Calculated properties

With DFT-PBEsol, we obtain for a (110)-oriented NbO surface (Pm-3m, #221) (3.9 Å film) a work function of 3.19 eV.
Calculations on ordered PtSe0.25S0.75 (Pm-3m, #221) with DFT-r2SCAN yield a bulk modulus of 161 GPa.
Calculations on an Ir atom occupying a Si lattice site in orthorhombic SiS2 (1 in 16) with PBEsol+SOC yield a net spin moment of the cell of 1 μB, a largest spin moment on one atom of 0.461 μB and a largest orbital moment on one atom, in size of 0.659 μB.
Calculations on Hf2VS4Se2 (C2/m) with HSEsol yield a largest spin moment on one atom of 1.131 μB.
With MGGAC, we obtain for a (11-20)-oriented Ti3VC2P2 surface (P3m1, #156) (7.8 Å film) a density of states within about 0.2 eV of the Fermi level of 0.410 states/eV per atom.
With DFT-HSE06, we obtain for Cs2AlH3F2 (Amm2) a formation energy of -1.49 eV per atom.
When NbCo2 (Fd-3m) is measured, the formation enthalpy is -13.7 kcal/mol, or -0.198 eV/atom (298 K). Calculations on NbCo2 (P63/mmc) with DFT-PBEsol yield a formation energy of -0.20 eV per atom.
Calculations on Ti substituting for Sc (site 2 of 3) in Sc3HfC2Sb2 (P3m1) (1 in 12) with DFT-PBEsol yield a substitution energy of 0.15 eV.
With DFT-r2SCAN, we obtain for CaMgS2O8 (P-3m1) a shear modulus (Hill average) of 43.23 GPa, a Young's modulus (Hill average) of 110.7 GPa, an elastic constant C11 of 176.0 GPa, an elastic constant C12 of 78.76 GPa, an elastic constant C13 of 42.51 GPa and an elastic constant C33 of 111.5 GPa.
With DFT-HSE06, we obtain for a Cr atom occupying a Nb lattice site (next to 5 Au and 9 Nb) in Nb3Au2 (I4/mmm, #139) (1 in 15) a density of states within about 0.4 eV of the Fermi level of 0.480 states/eV per atom, a spin polarisation near the Fermi level of -7.65 %, a net spin moment of the cell of 3.152 μB and a largest spin moment on one atom of 3.747 μB.
With r²SCAN+rVV10, we obtain for a Sn atom occupying a vanadium lattice site in scheelite-type ScVO4 (I41/a, #88) (1 in 10) a net spin moment of the cell of 0.999 μB and a largest spin moment on one atom of 0.086 μB.
With DFT-HSE06, we obtain for the neutral Ni vacancy (6-fold site) in NbNi5 (F-43m, #216) (24-atom cell, Nb-rich) (remark: doubtful: it includes the strain energy of another functional's geometry) a formation energy of 1.21 eV.
With PBEsol+DMFT, we obtain for a (100)-oriented LuMn2Ge2 surface (I4/mmm, #139) (7.7 Å film) a largest lasting moment of a d shell in the paramagnet of 2.995 μB and a largest instantaneous moment of a d shell of 3.261 μB.
Calculations on a (001)-oriented CoPd2 surface (C2/m, #12) (17.8 Å film) with HSE03 yield a density of states within about 0.2 eV of the Fermi level of 0.303 states/eV per atom, a spin polarisation near the Fermi level of -30.46 % and a largest spin moment on one atom of 2.443 μB.
Calculations on a (001)-oriented TiTa5 surface (P21/m, #11) (16.0 Å film) with DFT-HSE06 (remark: doubtful: it includes the strain energy of another functional's geometry) yield a surface energy of 2.87 J/m².
With MACE-MPA-0 (machine-learned potential), we obtain for Nb3Mo9S6As2Se16 (P31m) (close pair) (remark: doubtful: it includes the strain energy of another functional's geometry) an interaction energy of the pair (negative for attraction) of -0.371 eV.